compound	case	functional	remark	titanium 2p3/2 core-electron binding energy shift (ΔCEBE) from the same level in the substrate [eV]
clean anatase TiO$_{2}$(101) surface	surface Ti atom (bonded to 5 O and H, and to C of the adsorbate; 0.7 Å below the adsorbate-free surface's top heavy atom) beside intact adsorbed AlEt3, at a coverage of 0.86/nm²	PBEsol ΔSCF on r2SCAN+rVV10 geometries	its lab check passed, but had no case like this; at best metastable, as a reacted form is lower; less sure, as electrons probably drifted into a level that the hole pulls down; less sure for a transition metal in a compound	-0.26
bare, unpassivated (100) TiN	surface Ti atom (bonded to 5 N, and to N of the adsorbate; level with the adsorbate-free surface's top heavy atom; one of 2 alike) beside the adsorbed product of the step Zr(NMe2)4 → Zr(NMe2)3* + NMe2*, at a coverage of 0.86/nm²	PBEsol ΔSCF on r2SCAN+rVV10 geometries	its lab check passed, but had no case like this; the program warned about the relaxation's electronic state; the product may have lower forms	-0.04
bare C54-TiSi2(001)	surface Ti atom (bonded to 8 Si, and to O and C of the adsorbate; level with the adsorbate-free surface's top heavy atom) beside reacted W(CO)6 (split into C6O5W (on Si and Ti) and O (on Si and Ti)), coverage 0.64 per nm²	RPBE ΔSCF on r2SCAN+rVV10 geometries	its lab check passed, but had no case like this; the thin slab distorts; the surface is metastable, as it has a lower form; other products may be lower	0.64